fivefold site of ScF<sub>3</sub>(100), reaction Sc(NH2)3* → Sc vacancy + Sc(NH2)3(g) at a top Sc atom (originally bonded to 5 F), 1.62 nm² surface cell; rev-vdW-DF2//r²SCAN+rVV10 (remark: not checked against measurements; a state may be metastable; includes a rearrangement of the surface; the vacancy's form may be peculiar to r2SCAN+rVV10); desorption energy of the volatile etch product: 5.40 eV
surface-fluorinated monoclinic HfO<sub>2</sub>(-111) (F coverage: 18.3 atoms/nm²), reaction Hf(NH2)2* + 2 F* → Hf vacancy + HfF2(NH2)2(g) at a top Hf atom (originally bonded to 6 F; already out on the surface, 6.3 Å from its lattice site), for a reconstructed variant of the surface, lateral cell area 1.31 nm²; rev-vdW-DF2//r²SCAN+rVV10 (remark: not checked against measurements; the surface has many rebuilt forms, and lower ones may exist; the surface is metastable, as it has a lower form); desorption energy of the volatile etch product: 2.55 eV